Computed values

[transition-state theory on r2SCAN+rVV10] Hf2Si2O5N2 glass, reaction Hf-O + NH3 → Hf-NH2 + H-O of one molecule with one Hf-O bond, local geometry of one site selected for a low transition state: Hf–O 2.02 Å, Hf–O–Hf 104°, 6 O nearest neighbours at the attacked Hf, 2 Hf at the leaving O (remark: not checked against measurements; a learned potential made the glass; other bonds change too; the search is unsure in glasses with a metal; rough, as the saddle's unstable mode wasn't resolved; includes a lasting rearrangement of the glass; no tunnelling or back reaction): log10 of the reaction rate per bond in s⁻¹ at 400 °C, in equilibrium with the gas at 1 bar = 5.6, log10 of the reaction rate per bond in s⁻¹ at 900 °C, in equilibrium with the gas at 1 bar = 5.2
[transition-state theory on r2SCAN+rVV10] amorphous Nb2O5, reaction Nb-O + HF → Nb-F + H-O of one molecule with one Nb-O bond, at one 1.9 Å bond picked as typical, with the attacked Nb bonded to 6 O, and the leaving O to 3 Nb at angles of 106° and 131° to the bond (remark: not checked against measurements; a learned potential made the glass; other bonds change too; the search is unsure in glasses with a metal; the attacked bond doesn't fully break; no tunnelling or back reaction): log10 of the reaction rate per bond in s⁻¹ at 400 °C, in equilibrium with the gas at 1 bar = 4.5, log10 of the reaction rate per bond in s⁻¹ at 900 °C, in equilibrium with the gas at 1 bar = 4.9
[transition-state theory on r2SCAN+rVV10] La2Si2O7 glass, reaction Si-O + H2S → Si-SH + H-O of one molecule with one Si-O bond, one bond chosen as representative, 1.66 Å long, coordination 4 O at the attacked Si and 2 Si at the leaving O, angle at that O 118° (remark: not checked against measurements; a learned potential made the glass; other bonds change too; the search is unsure in glasses with a metal; the highest of 2 saddles; rough, as the saddle's unstable mode wasn't resolved; a higher saddle may lie on the way; no tunnelling or back reaction): log10 of the reaction rate per bond in s⁻¹ at 400 °C, in equilibrium with the gas at 1 bar = -15.2, log10 of the reaction rate per bond in s⁻¹ at 900 °C, in equilibrium with the gas at 1 bar = -6.9
[transition-state theory on r2SCAN+rVV10] hydrogenated amorphous silicon (a-Si:H) containing 10% hydrogen (H12Si108 supercell), reaction Si-H + NH3 → Si-NH2 + H2 of one molecule with one Si-H bond, at one representative 1.5 Å bond, attacked Si with bond lengths Si–H 1.50 Å and Si–Si 2.35, 2.36 and 2.36 Å, leaving H bonded to 1 Si (remark: not checked against measurements; a learned potential made the glass; some cells of the glass have a lower form; the highest of 2 saddles; no tunnelling or back reaction): log10 of the reaction rate per bond in s⁻¹ at 400 °C, in equilibrium with the gas at 1 bar = -6.5, log10 of the reaction rate per bond in s⁻¹ at 900 °C, in equilibrium with the gas at 1 bar = -1.6
[transition-state theory on r2SCAN+rVV10] ZnSnO3 glass, reaction Zn-O + H2 → Zn-H + H-O of one molecule with one Zn-O bond, one typical site with d(Zn–O) = 1.99 Å, CN(attacked Zn) = 4 O, CN(leaving O) = 4 Zn, ∠Zn–O–Zn = 90°, 109° and 113° to this bond (remark: not checked against measurements; a learned potential made the glass; other bonds change too; may be several orders of magnitude too high; the search is unsure in glasses with a metal; reducing the cations instead may be far more favourable; a higher saddle may lie on the way; no tunnelling or back reaction): log10 of the reaction rate per bond in s⁻¹ at 25 °C, in equilibrium with the gas at 1 bar = -22.3
[transition-state theory on r2SCAN+rVV10] amorphous CaMgSi2O6, reaction Si-O + HF → Si-F + H-O of one molecule with one Si-O bond, at one 1.6 Å bond picked for a low transition state, with the attacked Si bonded to 4 O, and the leaving O to 1 Si and 2 Ca at angles of 94° and 134° to the bond (remark: not checked against measurements; a learned potential made the glass; other bonds change too; may be several orders of magnitude too high; the search is unsure in glasses with a metal; rough, as the saddle's unstable mode wasn't resolved; the attacked bond doesn't fully break; no tunnelling or back reaction): log10 of the reaction rate per bond in s⁻¹ at 25 °C, in equilibrium with the gas at 1 bar = 1.9
[transition-state theory on r2SCAN+rVV10] ZrSiO4 glass, reaction Si-O + NH3 → Si-NH2 + H-O of one molecule with one Si-O bond, at a representative 1.64 Å Si–O bond, with the attacked Si coordinated by 4 O, and the leaving O by 1 Si and 2 Zr at 113° and 132° to that bond (remark: not checked against measurements; a learned potential made the glass; other bonds change too; the search is unsure in glasses with a metal; rough, as the saddle's unstable mode wasn't resolved; no tunnelling or back reaction): log10 of the reaction rate per bond in s⁻¹ at 400 °C, in equilibrium with the gas at 1 bar = -11.7, log10 of the reaction rate per bond in s⁻¹ at 900 °C, in equilibrium with the gas at 1 bar = -4.2
[transition-state theory on r2SCAN+rVV10] amorphous In2O3, reaction In-O + H2S → In-SH + H-O of one molecule with one In-O bond, at one 2.1 Å bond picked as typical, with the attacked In bonded to 5 O, and the leaving O to 4 In at angles of 99°, 106° and 126° to the bond (remark: not checked against measurements; a learned potential made the glass; other bonds change too; the search is unsure in glasses with a metal; includes a lasting rearrangement of the glass; no tunnelling or back reaction): log10 of the reaction rate per bond in s⁻¹ at 400 °C, in equilibrium with the gas at 1 bar = -25.2, log10 of the reaction rate per bond in s⁻¹ at 900 °C, in equilibrium with the gas at 1 bar = -12.5
[transition-state theory on r2SCAN+rVV10] Ta2O5 glass, reaction Ta-O + H2S → Ta-SH + H-O of one molecule with one Ta-O bond, local geometry of one site selected for a low transition state: Ta–O 1.84 Å, Ta–O–Ta 141°, 6 O nearest neighbours at the attacked Ta, 2 Ta at the leaving O (remark: not checked against measurements; a learned potential made the glass; other bonds change too; may be several orders of magnitude too high; the search is unsure in glasses with a metal; the attacked bond doesn't fully break; a higher saddle may lie on the way; no tunnelling or back reaction): log10 of the reaction rate per bond in s⁻¹ at 25 °C, in equilibrium with the gas at 1 bar = -10.3
[transition-state theory on r2SCAN+rVV10] amorphous La2O3, reaction La-O + NH3 → La-NH2 + H-O of one molecule with one La-O bond, at one 2.36 Å bond picked as typical, with the attacked La bonded to 6 O, and the leaving O to 4 La at angles of 100°, 120° and 133° to the bond (remark: not checked against measurements; a learned potential made the glass; other bonds change too; may be several orders of magnitude too high; the search is unsure in glasses with a metal; the attacked bond doesn't fully break; a higher saddle may lie on the way; no tunnelling or back reaction): log10 of the reaction rate per bond in s⁻¹ at 25 °C, in equilibrium with the gas at 1 bar = -11.4
[transition-state theory on r2SCAN+rVV10] GeSe2 glass, reaction Se-Se + HCl → Se-Cl + H-Se of one molecule with one Se-Se bond, at one 2.34 Å bond picked for a low transition state and for a low product, with the attacked Se bonded to 1 Se and 1 Ge, and the leaving Se to 1 Se and 1 Ge at an angle of 101° to the bond (remark: not checked against measurements; a learned potential made the glass; other bonds change too; may be several orders of magnitude too high; the highest of 2 saddles; the attacked bond doesn't fully break; counted from a lower form of the glass; no tunnelling or back reaction): log10 of the reaction rate per bond in s⁻¹ at 25 °C, in equilibrium with the gas at 1 bar = -10.4
[transition-state theory on r2SCAN+rVV10] Si-rich a-SiN:H with 13 at.% H (Si52N56H16 model), reaction Si-Si + NH3 → Si-NH2 + H-Si of one molecule with one Si-Si bond, one 2.37 Å Si–Si bond chosen for a low-energy product, attacked Si bonded to 3 N and 1 Si, leaving Si bonded to 3 N and 1 Si at 98°, 98° and 117° to the bond (remark: not checked against measurements; the glass is a bond-switching model; other bonds change too; no tunnelling or back reaction): log10 of the reaction rate per bond in s⁻¹ at 400 °C, in equilibrium with the gas at 1 bar = -18.6, log10 of the reaction rate per bond in s⁻¹ at 900 °C, in equilibrium with the gas at 1 bar = -8.7